First-principles data

[HSE06] SrLa₂TaS₆Cl (space group No. 4): computed energy gap = 2.56 eV
[r2SCAN] MgSiN (space group No. 164): magnetization M = 0.00 Bohr magnetons per atom
[r2SCAN] Li8Mg (space group I4/mmm): atomic volume = 20.8 Å³/atom
[r2SCAN+rVV10] MnIn₁₇Ga₁₈As₃₅Se (space group No. 6): magnetization M = 0.00 Bohr magnetons per atom